Computed values

When an O atom (bonded to 3 In and 1 Zn; 3.23 Å from the defect) at interstitial H (charge -1; as H on metal; nearest metals Zn at 1.7 Å, Zn at 1.9 Å, In at 2.2 Å, Ga at 2.7 Å and Ga at 3.1 Å) in a-InGaZnO4 obtained at a quenching rate of 3 K ps⁻¹ is calculated with HSE06 on r2SCAN geometries (remark: such values missed their lab check; a learned potential made the glass; usually not the lowest form at this charge; includes a lasting rearrangement of the glass), the ¹⁷O C_Q is 1.77 MHz.
We ran HSE06-D3(BJ)//r2SCAN+rVV10 with a CCSD(T) cluster correction on the etch step (*Si)SiHCl2 + HF(g) → *SiH + SiHCl2F(g) (HF breaking the last Si-Si back bond) on hydrogen-terminated silicon (111) with one Si-H bond per top-layer atom (1.15 nm² cell) (remark: r2SCAN+rVV10 missed its lab check on barriers) and found that its reaction barrier measured from the adsorbed initial state is 1.83 eV, its transition-state energy relative to the separated reactants is 1.67 eV and its activation energy of the reverse reaction starting from the adsorbed products is 2.96 eV.
We ran r2SCAN ΔSCF on r2SCAN+rVV10 geometries on an O atom (bonded to C, and to Al of the surface) of intact adsorbed butanal on amorphous Al2O3 with 7.2 OH groups/nm² (coverage 0.90 per nm²) (remark: one small patch, and a learned potential made the glass; the surface is metastable, as it has a lower form) and found that its initial-state contribution to the substrate-referenced oxygen 1s binding-energy shift is 2.44 eV.
We ran HSE06 ΔSCF on r2SCAN geometries on Cl on N's site in wurtzite AlN [P63mc] (charge 0, atom: N with 5 Al at 1.96 to 2.06 Å, 4.2 Å from the defect) (remark: such values missed their lab check) and found that its N 1s core-level shift relative to the perfect crystal is 0.85 eV.
We ran PBE0-D3(BJ) on the gas-phase reaction GeCl4 + H2S → GeCl3(SH) + HCl (remark: not checked against measurements; the barrier from the reactants' complex may be much higher) and found that its ΔH‡ (298 K), one step, relative to separated reactants is 108.7 kJ mol⁻¹ and its ΔS‡ (298 K, 1 bar), one step, relative to separated reactants is -136 J/(mol K).
We ran r2SCAN ΔSCF on r2SCAN+rVV10 geometries on a Si atom (in Cl4Si2; bonded to Cl and Si, and to O of the surface) of the adsorbed product of the step O-Si(SiCl3)Cl2* + H → O-Si(SiCl3)Cl* + HCl (earlier: Si2Cl6 binds at O-H and loses Cl as HCl; SiCl3 = trichlorosilyl) on α-cristobalite SiO2(101) with 4.9 single silanols per nm² (coverage 0.61 per nm²) (remark: its lab check passed, but had no case like this; the product may have lower forms) and found that its Si 2p3/2 binding energy (referenced to the vacuum level of the adsorbate-free surface, calibrated to one measured line) is 107.75 eV, its ΔBE(Si 2p3/2) vs. the substrate peak is -0.89 eV, its initial-state contribution to the substrate-referenced silicon 2p3/2 binding-energy shift is -0.15 eV and its Si 2p3/2 XPS shift due to final-state effects, measured from the substrate's own peak is -0.74 eV.
We ran transition-state theory on optB88-vdW//r2SCAN+rVV10 on the reaction Ru(EtCp)2 → C14H17Ru* + H* (by C-H scission; Ru(EtCp)2 = bis(ethylcyclopentadienyl)ruthenium) at a full inhibitor layer of trimethoxy(propyl)silane (bound by Si(nPr)(OMe)3 → SiC6H15O3* + ½ H2; 1.9 per nm²) on clean Ru(0001) (1.57 nm² cell, gas at 10 Pa) (remark: not checked against measurements; an unconfirmed saddle; assumes that the H is carried off; with estimated vibrations) and found that its base-10 logarithm of the per-site net rate in s⁻¹ at 150 °C, assuming no competing reactions is -13.1, its base-10 logarithm of the per-site net rate in s⁻¹ at 250 °C, assuming no competing reactions is -11.0 and its base-10 logarithm of the per-site net rate in s⁻¹ at 350 °C, assuming no competing reactions is -9.4.
When brittle cleavage parallel to the (111) crystallographic plane of TaC [Fm-3m] (cut between atomic planes 1.29 Å apart, with C outermost on one side and Ta on the other) is calculated with r²SCAN, the cleavage stress σ at an opening of 0.15 Å (unrelaxed) is 31.7 GPa, the cleavage stress σ at an opening of 0.3 Å (unrelaxed) is 52.7 GPa, the cleavage stress σ at an opening of 0.45 Å (unrelaxed) is 64.7 GPa, the cleavage stress σ at an opening of 0.6 Å (unrelaxed) is 69.9 GPa, the cleavage stress σ at an opening of 0.67 Å (unrelaxed) is 70.4 GPa and the cleavage stress σ at an opening of 0.8 Å (unrelaxed) is 68.8 GPa.
We ran ωB97X-D3(BJ) on gaseous Ge(OH)(dmap)⁺ (doublet, cation of: (1-dimethylamino-2-propoxo)(hydroxo)germanium) and found that its Hirshfeld charge of the germanium atom is 0.59 e, its hydroxo ligand Hirshfeld charge q(OH) is -0.07 e, its Hirshfeld charge on the 1-dimethylamino-2-propoxo ligand is 0.48 e, its integrated spin density on the Ge atom (Hirshfeld partitioning) is 0.61, its spin population (Hirshfeld) of the hydroxido ligand is 0.16 and its Hirshfeld spin population on the 1-dimethylamino-2-propoxo ligand is 0.23.
When the reaction Mo(PhEt)* → Mo(cyclo[C(CHCH3)CHCHCHCHCH])* + H* on Mo(321) (PhEt: ethylbenzene) is calculated with r2SCAN+rVV10//rev-vdW-DF2 (remark: the same calculation in rev-vdW-DF2 missed its lab check; the barrier may be too low, as DFT didn't follow the whole path), the forward activation barrier from the adsorbed reactant is 0.43 eV.
We ran scalar-relativistic Hartree-Fock on an isolated neutral Ag–Cd atom pair (lowest electronic state found, spin-unrestricted) (remark: unlike r2SCAN's) and found that its excess of α over β electrons at an interatomic distance of 0.4 Å is 5 and its excess of α over β electrons at an interatomic distance of 0.45 Å is 5.
When oxygen interstitial in an asymmetric Σ27 CSL boundary of fcc copper, misorientation angle 35.4°, boundary planes (1 -4 1)/(-11 -4 5) (site ranked 30 of 91 from the most stable by a learned potential, 1.23 solute atoms per nm²) is calculated with RPBE (remark: not checked against measurements), the binding energy relative to the solute's most stable bulk Cu site, negative when bound is -0.72 eV.
We ran r2SCAN-D4//ωB97X-D3(BJ) on the gas-phase ion-pair formation e⁻ + ZnMe(O2CH) → Zn(O2CH)⁻ (rearranged) + CH3⁺ + e⁻ (remark: not checked against measurements) and found that its 0 K thermochemical limit for the reaction is 11.22 eV.
We ran transition-state theory on r2SCAN+rVV10 on the reaction InCH3(g) + H* → InH(CH3)* (insertion in a surface bond) at a surface P atom on H-terminated In0.5Ga0.5P(001)-(2×2) (one H on each dimer, 1.28 nm² cell) (remark: not checked against measurements; one random arrangement of the alloy) and found that its log10(rate/s⁻¹) per free site from the gas at 1 Torr, 400 °C is 3.3, its log10(rate/s⁻¹) per free site from the gas at 1 Torr, 550 °C is 3.2, its log10(rate/s⁻¹) per free site from the gas at 1 Torr, 700 °C is 3.1, its log10[k(400 °C)/s⁻¹], starting from the adsorbed state is 7.5, its log10[k(550 °C)/s⁻¹], starting from the adsorbed state is 8.4 and its log10[k(700 °C)/s⁻¹], starting from the adsorbed state is 9.0.
We ran scalar-relativistic r2SCAN on an isolated neutral Na–Mo atom pair (lowest electronic state found, classical scattering by the repulsive part of the potential, Na striking Mo at rest, by laboratory energy) (remark: not checked against measurements) and found that its elastic stopping cross section at 124 eV is 134 eV Å², its elastic stopping cross section at 372 eV is 223 eV Å², its elastic stopping cross section at 1240 eV is 369 eV Å² and its elastic stopping cross section at 3719 eV is 518 eV Å².
We ran LAK on r2SCAN geometries on an O atom (bonded to 2 In and 2 Zn; 3.87 Å from the defect) at interstitial H (charge +1; as a hydroxyl; nearest metals Zn at 2.6 Å, In at 2.7 Å, In at 2.7 Å, In at 2.9 Å and Zn at 2.9 Å) in a-InGaZnO (In:Ga:Zn = 5:1:6) (remark: such values missed their lab check; a learned potential made the glass) and found that its ¹⁷O C_Q is 2.62 MHz.
When Ag incorporated on the Ga sublattice (Ag_Ga) in CuAu-I GaAlAs2 (an ordered alloy) is calculated with DD-RSH-CAM (remark: less sure for a partly filled d or f shell; a charge may not be stable), the (0/+1) defect level above the top of the valence band is 0.09 eV and the (0/+1) defect level below the bottom of the conduction band is 1.94 eV.
We ran CCSD(T)//PBE0-D3(BJ) on the gas-phase reaction Ge(nBu)Cl3 → GeHCl3 + C4H8 (C4H8: 1-butene) (remark: not checked against measurements) and found that its heat of reaction at 298 K (ΔH, negative if exothermic) is 134.9 kJ mol⁻¹.
When the gas-phase dissociation GeMe3(NEt2)⁺ → GeMe3 + NEt2⁺ (rearranged) is calculated with ωB97M-V//ωB97X-D3(BJ) (remark: not checked against measurements), the E_diss at 0 K is 1.20 eV.
When Cu incorporated on the Ga sublattice (Cu_Ga) in monoclinic Ga2O3 (on the Ga site with 6 O neighbours at a mean 2.00 Å, net spin 3 μB at charge +1 and 2 μB at charge 0) is calculated with HISS, the configuration-coordinate difference ΔQ between the q = +1 and q = 0 equilibrium geometries is 2.52 amu^½ Å and the max. atomic displacement, +1/0 is 0.20 Å.
When the aqueous cleavage of the Ti-O bond of Ti(OH)3-OTi(OH)3 (a cluster model of TiO2) by NH2OH (by its O) (3 further explicit waters, etchant at 1 mol/L, direct path with no adduct) is calculated with LC-ωPBE-D3(BJ)/SMD//B3LYP-D4 (remark: this method missed its lab check; the change with temperature is unreliable; rough, as its top isn't a saddle; a lower path may exist; the metal has fewer neighbors than in many solids, so may react far more easily than its film; the metal may hold too few waters; ωB97M-V's barriers on metals are below measured ones; forms with a further bridge, which can be much lower, were left out), the log10 of the pseudo-first-order Eyring rate constant per bond in s⁻¹ at 80 °C and 1 mol/L etchant is 6.1.
We ran B3LYP-D4/C-PCM with no outer waters on the neutral complex [Cu(H2PO4)(H2O)3] in water (roughly tetrahedral, singlet, ligand bound by 1 phosphoryl O, protonated at phosphoryl O ×2; ligand, in any protonation state: phosphate) and found that its bond length from Cu to the ligand's phosphoryl O is 2.005 Å, its shortest copper–water bond length is 2.029 Å and its longest Cu–OH2 bond length is 2.380 Å.
When an O atom (bonded to 4 In at 2.11 to 2.34 Å) in In2O3 in the amorphous phase (defect-free, quenched sample 3) is calculated with r2SCAN with semicore states (remark: such values missed their lab check; a learned potential made the glass), the ¹⁷O C_Q is -1.81 MHz.
When one Cu adatom on the clean monoclinic HfO2(-111) surface (unreacted with the surface) is calculated with GGA-PBEsol (remark: the same calculation in r2SCAN+rVV10 missed its lab check), the −E_ads, relative to the free atom (positive for stable adsorption) is 1.47 eV.
When one impact of a neutral 6.8 eV Xe atom on bare Pt(111) (incident at 45° from the normal, on a line that passes 1.61 Å from Pt at the top and 0.84 Å from Pt at the top, slab at 0 K, depths below the host's highest atom, negative above it) is calculated with r2SCAN molecular dynamics (remark: one trajectory, not a mean), the E_kin of the projectile at 135.5 fs is 4.15 eV, the E_kin of the projectile at 186.9 fs is 4.61 eV, the E_kin of the projectile at 236.4 fs is 4.74 eV, the E_kin of the projectile at 310.3 fs is 4.72 eV and the E_kin of the projectile at 359.8 fs is 4.67 eV.
We ran GGA-PBEsol on Nb on C's site in C [Fd-3m] (charge +1, Nb relaxed off the site) (remark: from a small supercell, whose images affect the defect strongly) and found that its on-site force constant of Nb along the softest direction is 32.9 eV/Å², its intermediate principal value of the onsite force-constant tensor Φii of the niobium atom is 67.0 eV/Å² and its on-site force constant of Nb along the stiffest direction is 67.0 eV/Å².
When the gas-phase reaction Si(CH3)3(N(C(CH3)(NCH(CH3)2))(CH(CH3)2)) → Si(CH3)3(N(C(CH3)(N))(CH(CH3)2)) + CH3CHCH3 is calculated with ωB97M(2)//PBE0-D3(BJ) (remark: not checked against measurements), the ΔH_rxn at 298 K is 324.9 kJ mol⁻¹.
When the metal with the most spin at an O vacancy (charge +1) in a-InGaZnO (In:Ga:Zn = 3:1:2) is calculated with LAK on r2SCAN geometries (remark: not checked against measurements; a learned potential made the glass; the isotropic part lacks core polarization; such forms are almost never the stable ones; some sites may ionize in a larger cell; some sites aren't minima in HSE06), the isotropic ⁶⁹Ga hyperfine coupling (mean over 6 sites where that is Ga) is 1435 MHz, the isotropic ⁶⁹Ga hyperfine coupling (lowest of 6 sites where that is Ga) is 532 MHz, the isotropic ⁶⁹Ga hyperfine coupling (highest of 6 sites where that is Ga) is 2732 MHz and the scatter (1σ) of the isotropic ⁶⁹Ga hyperfine coupling (over 6 sites where that is Ga) is 767 MHz.
We ran HSE06 ΔSCF on r2SCAN geometries on an O atom (of a hydroxyl; neighbours Ga at 1.84 Å (which has 4 O), In at 2.12 Å (5 O); H at 1.018 Å; 1.02 Å from the defect) at interstitial H (charge -1; as a hydroxyl; nearest metals Ga at 2.4 Å, Zn at 2.5 Å, In at 2.6 Å, Zn at 2.7 Å and Ga at 3.1 Å) in a-InGaZnO (In:Ga:Zn = 2:1:1) (remark: a learned potential made the glass; metals trap two of the electrons, and in HSE06 such forms are almost never as stable as charge +1; includes a lasting rearrangement of the glass; without the cell's charged background, about 0.2 eV higher per unit of positive charge) and found that its O 1s core-level binding energy shift relative to the O average in the defect-free film is 1.14 eV.
We ran ωB97M-V//PBE0-D3(BJ) on the gas-phase reaction Al(CH3CH(CH2)CH3)3 → Al(CH3CH(CH2)CH3)2(CH3) + CH3CHCH2 (remark: not checked against measurements) and found that its ΔH_rxn at 298 K is 81.5 kJ mol⁻¹.
We ran HISS on V_In–3H complex near the interface of a-HfO2 on a-In3GaZn2O8 (3.2 Å into the amorphous In3GaZn2O8 from interface 1) (remark: one site in one model; includes a wider rearrangement of the stack; not checked against measurements) and found that its reaction energy for defect passivation using H2 molecules as source or sink of atoms, Fermi level at the middle of the amorphous In3GaZn2O8 band gap (exothermic negative) is -6.93 eV.
When the gas-phase reaction Ag(dmae) → Ag + dmae (dmae: 2-dimethylaminoethoxo) is calculated with PBE0-D3(BJ), the Ag-O bond length to the leaving ligand in the reactant is 2.099 Å, the Ag-N bond length to the leaving ligand in the reactant is 2.436 Å, the total Wiberg-Mayer bond order to the dissociating ligand is 0.64, the sum of Bader atomic charges over the leaving ligand in the reactant is -0.56 e and the electronic dissociation energy to unrelaxed fragments is 217 kJ mol⁻¹.